Computed values

Within r²SCAN, jacutingaite (HgPt2Se3) (r2SCAN-optimized geometry) is found to have a v_F (Fermi-surface average) of 5.23 ×10⁵ m/s.
Lu3Cu4Si4 [Immm] (r2SCAN structure, axes a < b < c) was studied in PBEsol, where its v_F (Fermi-surface average) equals 6.03 ×10⁵ m/s.
Sc5Pd4Si6 [Immm] (r2SCAN-optimized geometry with lattice parameters a < b < c) was studied in PBEsol, where its v_F (Fermi-surface average) equals 3.39 ×10⁵ m/s.
Within HSE06, Hf3Au2Al [Fd-3m] (r2SCAN-optimized geometry) is found to have a v_F (Fermi-surface average) of 2.85 ×10⁵ m/s.
Sc2Au2Sn [P4/mbm] (r2SCAN-optimized geometry) was studied in LAK, where its v_F (Fermi-surface average) equals 6.70 ×10⁵ m/s.
Within r2SCAN+SOC, WC-type NbN (r2SCAN-optimized geometry) is found to have a v_F (Fermi-surface average) of 2.97 ×10⁵ m/s.
Within r²SCAN, Pt2CuIn [P4/mmm] (r2SCAN-optimized geometry) is found to have a v_F (Fermi-surface average) of 8.41 ×10⁵ m/s.
ScIr3B [Pm-3m] (r2SCAN structure) was studied in HSE06, where its v_F (Fermi-surface average) equals 5.25 ×10⁵ m/s.
Within r2SCAN+SOC, Pd5InP [P4/mmm] (r2SCAN-optimized geometry) is found to have a v_F (Fermi-surface average) of 7.01 ×10⁵ m/s.
Pd5CdSe [P4/mmm] (r2SCAN-optimized geometry) was studied in HSE06, where its v_F (Fermi-surface average) equals 5.99 ×10⁵ m/s.
Within r²SCAN, LuRh3C [Pm-3m] (r2SCAN-optimized geometry) is found to have a v_F (Fermi-surface average) of 5.18 ×10⁵ m/s.
A15 Nb3Si [Pm-3n] (r2SCAN-optimized geometry) was studied in PBEsol (remark: the lattice has imaginary phonons at 295 K in one or more functionals), where its v_F (Fermi-surface average) equals 2.93 ×10⁵ m/s.
Within PBEsol, SrPd2Sb2 [P4/nmm] (r2SCAN-optimized geometry) is found to have a v_F (Fermi-surface average) of 5.95 ×10⁵ m/s.
ScRhGe [P-62m] (r2SCAN structure) was studied in HSE06, where its v_F (Fermi-surface average) equals 7.73 ×10⁵ m/s.
Na5Sn2 [R-3m] (r2SCAN structure) was studied in PBEsol, where its v_F (Fermi-surface average) equals 5.79 ×10⁵ m/s.
CaNiIn4 [Cmcm] (structure optimized with r2SCAN, axes chosen so that b > c > a) was studied in PBEsol, where its v_F (Fermi-surface average) equals 8.06 ×10⁵ m/s.